Simulation summary

When SnMgO₂ (P4/nmm) is calculated with LDA (remark: doubtful), the mean electron effective mass is 0.37 electron masses. We ran PBE+U on IGZO (InGaZnO₄) (R3m) (+2% isotropic strain within the (0001) plane) and found that its theoretical band gap is 1.48 eV. Experimentally, unstrained InGaZnO4 (R-3m) has a band gap of 3.5 eV (single crystal). We ran MACE-MPA-0 (machine-learned potential) on Cu3Au-type PtCu₃ (lattice parameters set to PtNi₃ values) and found that its longitudinal speed of sound in a polycrystal is 4.877 km/s, its transverse speed of sound in a polycrystal is 2.331 km/s and its elastic Debye temperature is 338.9 K. We ran SevenNet-l3i5 (machine-learned potential) on Li2AuAgZn2 (P-6m2) and found that its shear modulus (Hill average) is 11.94 GPa, its Young's modulus (Hill average) is 33.75 GPa, its elastic constant C11 is 97.60 GPa, its elastic constant C12 is 73.14 GPa, its elastic constant C13 is 34.86 GPa and its elastic constant C33 is 106.2 GPa. When Sr2ZrTiO6 (I4/m) (-1.5% biaxial strain in the (110) plane) is calculated with rigid-ion Morse (force field), the energy relative to the unstrained cell is 6.078 meV/atom and the mean in-plane stress, positive in tension is -5.106 GPa. When half-Heusler HfNiSi (-2.25% isotropic strain within the (001) plane) is calculated with PW91 (remark: without LO-TO splitting), the highest zone-center phonon frequency is 330 cm⁻¹. We ran PBE on In2AlAs2Sb (P3m1) (at 2 GPa) and found that its lowest optical phonon at the zone centre (negative if imaginary) is 24.20 cm⁻¹. When Li₂SrSnS₄ (I-42m) (P = 3 GPa) is calculated with PBE (remark: doubtful), the mean electron effective mass is 0.87 electron masses. We ran PBE on normal spinel Mg2SnO4 (Fd-3m) and found that its Poisson's ratio (Hill average) is 0.294, its longitudinal speed of sound in a polycrystal is 6.973 km/s, its transverse speed of sound in a polycrystal is 3.768 km/s and its elastic Debye temperature is 552.4 K. In experiments on it, the longitudinal speed of sound is 6.83 km/s (spinel, polycrystal) and the transverse speed of sound is 3.91 km/s (spinel, polycrystal). When Cu₄InGa₃O₈ (C2/m) is calculated with MACE-MPA-0 (machine-learned potential) (remark: without LO-TO splitting), the highest zone-center phonon frequency is 662 cm⁻¹. When Ta₃Nb₃C₂N₄ (Cm) is calculated with PET-OMat-S (machine-learned potential), the volume is 11.0 Å³ per atom. When Ir₂NbVO₈ (Pmmm) is calculated with AM05, the net magnetic moment is 0.00 μB per atom. We ran SevenNet-l3i5 (machine-learned potential) on Sr₂TiMnO₆ (P4/mmm) (-1.6% isotropic strain within the (001) plane) (remark: not the ground state) and found that its volume is 11.7 Å³ per atom. We ran PBEsol on ordered AlP₀.₅As₀.₅ (R3m) (-3.6% isotropic strain within the (11-20) plane) and found that its volume is 20.7 Å³ per atom. We ran PBEsol on In₂GeSiO₇ (Cm) (-1% isotropic strain within the (001) plane) and found that its lattice constant a is 6.454 Å, its lattice constant b is 8.715 Å, its lattice constant c is 4.911 Å, its density is 5.417 g/cm³, its mean distance to the nearest neighbour is 1.772 Å and its shortest distance from In to its first shell of neighbours is 2.076 Å. When HgZn4Se4Te (Imm2) (+2.4% biaxial strain in the (001) plane) is calculated with PBE, the lattice constant a is 4.289 Å, the lattice constant b is 4.290 Å, the lattice constant c is 28.88 Å, the density is 5.659 g/cm³, the mean distance to the nearest neighbour is 2.556 Å and the shortest distance from Te to its first shell of neighbours is 2.654 Å. When ordered In₀.₇₅Al₀.₂₅N (Cm) is calculated with revPBE, the formation energy is -0.07 eV per atom. When Hf₃W₃Ga₂ (R32) (+1.5% isotropic strain within the (0001) plane) is calculated with PET-OMat-S (machine-learned potential), the energy relative to the unstrained cell is 3.540 meV/atom and the mean in-plane stress, positive in tension is 2.310 GPa. When ordered Ge₀.₇₅Si₀.₂₅ (R3m) (sheared by +1.2% between the [0001] and [11-20] axes) is calculated with PBE, the energy relative to the unstrained cell is 0.480 meV/atom and the shear stress is 0.558 GPa. When magnesium telluride (MgTe) (P6₄22) is calculated with PET-OMat-S+D3(BJ) (machine-learned potential), the energy relative to the wurtzite structure is 40.98 meV/atom. When ZrNiGeSi (Pmn21) is calculated with PBEsol, the formation energy is -0.60 eV per atom. We ran rev-vdW-DF2 on ordered Sn₀.₅Ge₀.₅Te₂ (P-3m1) and found that its density is 6.561 g/cm³, its mean distance to the nearest neighbour is 3.007 Å, its lattice constant a is 4.333 Å, its lattice constant c is 10.92 Å and its mean distance from the Te site to its 3 nearest neighbours is 3.007 Å. We ran PBE on CsCl-type SiCo (Pm-3m) and found that its density of states within about 0.2 eV of the Fermi level is 0.841 states/eV per atom, its mean Fermi velocity is 2.524 10⁵ m/s, its spin polarisation near the Fermi level is -57.31 % and its largest spin moment on one atom is 0.592 μB. When ordered Mg₀.₅Zn₀.₅O (P4/mmm) (-0.75% isotropic strain within the (100) plane) is calculated with PET-OMat-S (machine-learned potential), the energy relative to the unstrained cell is 1.150 meV/atom and the mean in-plane stress, positive in tension is -2.475 GPa. When ReSTe (R3m) (P = 3 GPa) is calculated with PBEsol, the density of states within about 0.2 eV of the Fermi level is 0.696 states/eV per atom and the mean Fermi velocity is 3.503 10⁵ m/s. We ran GFN1-xTB (tight binding) on PbGe₂Si₇ (R3m) (remark: without LO-TO splitting) and found that its highest zone-center phonon frequency is 455 cm⁻¹. When SnSi₆C₇ (R3m) (+3% [11-20] uniaxial strain) is calculated with GFN1-xTB (tight binding), the theoretical smallest direct gap is 2.627 eV. We ran HSE06 on cryolite-type Na₃ScCl₆ (biaxially strained by -2.4% in the (001) plane, cell otherwise fixed) and found that its theoretical band gap is 5.70 eV. We ran PBE+D3 on ZnAl₆SiN₈ (Pm) (-0.75% isotropic strain within the (010) plane) and found that its theoretical band gap is 3.60 eV. When YSc₂InN₄ (R3m) (biaxially strained by +1.5% in the (0001) plane, cell otherwise fixed) is calculated with PET-MAD-S 1.6 (machine-learned potential), the energy relative to the unstrained cell is 7.639 meV/atom and the mean in-plane stress, positive in tension is 6.309 GPa. When AsSb₃ (Cm) (+1% isotropic strain within the (100) plane) is calculated with rVV10 (remark: doubtful), the density of states within about 0.2 eV of the Fermi level is 0.063 states/eV per atom. We ran PBEsol on TiHfCN (P4/mmm) and found that its density of states within about 0.2 eV of the Fermi level is 0.300 states/eV per atom, its mean Fermi velocity is 6.538 10⁵ m/s, its shear modulus (Hill average) is 203.4 GPa, its Young's modulus (Hill average) is 486.3 GPa, its elastic constant C11 is 509.5 GPa and its elastic constant C12 is 150.8 GPa.